Computed values

r2SCAN run on SnPb4S3Se2(010) slab (#8), 4.2 Å film finished: calculated Eg (direct) = 1.944 eV